DFT (PBEsol) gives Rb2Ag2ZrSe4 (C222) a hole effective mass (harmonic mean over directions) of 0.946 m_0 and a median optical transition energy E_med of 4.730 eV.
DFT (PBEsol) predicts that W3MoO12 (I4mm) (+2% biaxial strain in the (110) plane) (remark: doubtful) has a hole effective mass (harmonic mean over directions) of 1.639 m_0.
EV93 predicts that SrCaTiO4 (Cmcm) (on the lattice of SrCaGeO4) (remark: doubtful) has a hole effective mass (harmonic mean over directions) of 1.466 m_0.
MN15-L predicts that RbSrRhF6 (F-43m) (remark: doubtful) has a hole effective mass (harmonic mean over directions) of 5.778 m_0.